DFT results

## bcc W asymmetric Σ27 35.4° (1 -4 1)/(-11 -4 5) grain boundary with interstitial O, site no. 29 of 88 in order of increasing energy from a machine-learning potential, 0.78 solutes per nm²
RPBE results
remark: not checked against measurements; the solute changed the boundary's structure
segregation energy vs. lowest-energy bulk site in W (E_seg < 0: bound): -2.23 eV